Simulation summary

We ran r²SCAN on Al₃Ag (space group Pmmn) and found that its density is 4.85 g/cm³, its signed distance to the hull of all other phases (positive above) is 6 meV/atom, its atomisation energy per atom is 3.43 eV atom⁻¹ and its DOS(EF) is 0.28 per eV per atom.

We ran r²SCAN on In₈NiSc₂ (space group P4/mmm) and found that its density is 7.43 g/cm³, its signed distance to the hull of all other phases (positive above) is 6 meV/atom, its atomisation energy per atom is 3.24 eV atom⁻¹ and its DOS(EF) is 0.36 per eV per atom.

When K2S2 (space group P-62m) is calculated with r2SCAN+rVV10, the density is 1.99 g/cm³, the signed distance to the hull of all other phases (positive above) is -30 meV/atom and the atomisation energy per atom is 3.11 eV atom⁻¹. Experiment gives K2S2 (P-62m) a density of 1.89 g/cm³ (Na2O2 type, sample heated to 320 C under N2).

We ran r²SCAN on CsCl-type CaHg (space group Pm-3m) and found that its density is 7.57 g/cm³, its signed distance to the hull of all other phases (positive above) is -74 meV/atom, its atomisation energy per atom is 1.88 eV atom⁻¹ and its DOS(EF) is 0.54 per eV per atom.

We ran r²SCAN on Pt₂ScCa (space group P4/mmm) and found that its density is 10.23 g/cm³, its signed distance to the hull of all other phases (positive above) is -1 meV/atom, its atomisation energy per atom is 5.52 eV atom⁻¹ and its DOS(EF) is 0.44 per eV per atom.

When Zr₂Mg (space group R3̄m) is calculated with r²SCAN, the density is 4.87 g/cm³, the signed distance to the hull of all other phases (positive above) is 57 meV/atom, the atomisation energy per atom is 4.32 eV atom⁻¹ and the DOS(EF) is 0.45 per eV per atom.

When ZnCdMg₃₀O₃₂ (space group P4/mmm) is calculated with r²SCAN, the density is 3.90 g/cm³, the signed distance to the hull of all other phases (positive above) is 17 meV/atom and the atomisation energy per atom is 5.12 eV atom⁻¹.

When Ga₂V₃TiC₂ (space group P3m1) is calculated with r²SCAN, the density is 6.21 g/cm³, the signed distance to the hull of all other phases (positive above) is 2 meV/atom, the atomisation energy per atom is 5.60 eV atom⁻¹ and the DOS(EF) is 0.44 per eV per atom.

We ran r²SCAN on Mn₃Si₂Se₆ (space group P3̄1c) and found that its density is 4.67 g/cm³, its signed distance to the hull of all other phases (positive above) is 9 meV/atom and its atomisation energy per atom is 3.83 eV atom⁻¹.

We ran r²SCAN on MoSr₃N₄ (space group C2/c) and found that its density is 4.58 g/cm³, its signed distance to the hull of all other phases (positive above) is -67 meV/atom and its atomisation energy per atom is 4.90 eV atom⁻¹.

When NiOsO4 (space group Cmmm) is calculated with r²SCAN, the density is 8.51 g/cm³, the signed distance to the hull of all other phases (positive above) is -36 meV/atom, the atomisation energy per atom is 5.19 eV atom⁻¹ and the DOS(EF) is 0.29 per eV per atom.

We ran r²SCAN on AuAs2 (space group C2/c) and found that its density is 8.78 g/cm³, its signed distance to the hull of all other phases (positive above) is 5 meV/atom, its atomisation energy per atom is 3.09 eV atom⁻¹ and its DOS(EF) is 0.39 per eV per atom.